DFT results

Task: estimate the r²SCAN result for Co1 Ni4 Ta2 [C2/m].
Answer: volume 12.4 A^3/atom

Q: What does r²SCAN give for Al3 Ta5 (112) [P-4m2]?
A: The vacuum work function is 4.69 eV.